Task: estimate the r²SCAN+rVV10 result for Na2Zr2P2O (space group I4/mmm).
Answer: atomic volume 19.6 Å³ per atom

Q: What does r²SCAN+D4 give for zirconium tetrachloride (ZrCl4) (space group P21/c)?
A: The heat of formation is -2.09 eV per atom.
As measured, ZrCl4 (monoclinic, P2/c) has a formation enthalpy of -979.8 kJ/mol (298 K).